First-principles data

| crystal | space group | theory | V/N [Å³/atom] |
|---|---|---|---|
| RbCrTi3O8 | Cm, #8 | PBE+U | 12.2 |